YMnCuSi2 in I-4m2 was studied in r2SCAN + spin-orbit coupling, where its orbital contribution to the Mn magnetic moment with spins oriented along the c axis equals 0.009 μ_B and its orbital moment μ_L of Mn for spins parallel to the a axis equals 0.015 μ_B.

VTe₄ in P4/mcc, #124 was studied in r2SCAN + spin-orbit coupling, where its orbital moment μ_L of V for spins parallel to the a axis equals 0.033 μ_B and its orbital moment μ_L of Te for spins parallel to the a axis equals 0.011 μ_B.

isoferroplatinum (FePt₃) was studied in r2SCAN + spin-orbit coupling, where its orbital contribution to the Fe magnetic moment with spins oriented along the c axis equals 0.051 μ_B, its orbital contribution to the Pt magnetic moment with spins oriented along the c axis equals 0.051 μ_B, its orbital moment μ_L of Fe for spins parallel to the a axis equals 0.041 μ_B and its orbital moment μ_L of Pt for spins parallel to the a axis equals 0.022 μ_B.

MnPd₂Zn in P4/mmm, #123 was studied in r2SCAN + spin-orbit coupling, where its orbital contribution to the Mn magnetic moment with spins oriented along the c axis equals 0.012 μ_B, its orbital contribution to the Pd magnetic moment with spins oriented along the c axis equals 0.017 μ_B, its orbital moment μ_L of Mn for spins parallel to the a axis equals 0.010 μ_B and its orbital moment μ_L of Pd for spins parallel to the a axis equals 0.017 μ_B.

BiCrO₃ in P2₁/c, #14 was studied in r2SCAN + spin-orbit coupling, where its m_orb(Cr) for M ∥ [1 0 0.35] equals -0.031 μ_B.

Within r2SCAN + spin-orbit coupling, CrMnFe in I4mm, #107 is found to have an orbital contribution to the Cr magnetic moment with spins oriented along the c axis of -0.011 μ_B, an orbital contribution to the Mn magnetic moment with spins oriented along the c axis of 0.008 μ_B, an orbital contribution to the Fe magnetic moment with spins oriented along the c axis of 0.043 μ_B, an orbital moment μ_L of Cr for spins parallel to the a axis of -0.015 μ_B, an orbital moment μ_L of Mn for spins parallel to the a axis of 0.010 μ_B and an orbital moment μ_L of Fe for spins parallel to the a axis of 0.046 μ_B.

LaMnNiSi₂ in I4̄m2, #119 was studied in r2SCAN + spin-orbit coupling, where its orbital contribution to the La magnetic moment with spins oriented along the c axis equals -0.004 μ_B, its orbital contribution to the Mn magnetic moment with spins oriented along the c axis equals 0.007 μ_B, its orbital moment μ_L of La for spins parallel to the a axis equals 0.000 μ_B and its orbital moment μ_L of Mn for spins parallel to the a axis equals 0.013 μ_B.

Within r2SCAN + spin-orbit coupling, Ni₂Rh₃Ir₂ in P1̄, #2 is found to have a m_orb(Ni) for M ∥ [0 −0.40 1] of 0.024 μ_B, a m_orb(Ir) for M ∥ [0 −0.40 1] of -0.012 μ_B, a m_orb(Ni) for M ∥ [1 0.09 0.15] of 0.042 μ_B and a m_orb(Ir) for M ∥ [1 0.09 0.15] of -0.013 μ_B.

K₃Sc₂CrSe₆ in C2/m, #12 was studied in r2SCAN + spin-orbit coupling, where its orbital moment μ_L of Cr for spins parallel to the a axis equals 0.002 μ_B and its μ_orb of Cr (spins ∥ b) equals 0.002 μ_B.

Within r2SCAN + spin-orbit coupling, Mn2Ni3Ge in R-3m is found to have an orbital contribution to the Mn magnetic moment with spins oriented along the c axis of 0.014 μ_B and an orbital moment μ_L of Mn for spins parallel to the a axis of 0.013 μ_B.

Ti₂Cr₂C₃ in C2/m, #12 was studied in r2SCAN + spin-orbit coupling, where its m_orb(Cr) for M ∥ [0.32 0.12 1] equals -0.010 μ_B and its m_orb(Cr) for M ∥ [1 0.91 −0.87] equals -0.010 μ_B.

NiPd2Cu in R-3m was studied in r2SCAN + spin-orbit coupling, where its orbital moment μ_L of Pd for spins parallel to the a axis equals 0.018 μ_B.